First-principles data

Calculations on Hg4S3Te (space group Pmn21) with r2SCAN meta-GGA yield a ΔE<sub>f</sub> of -0.2 eV per atom.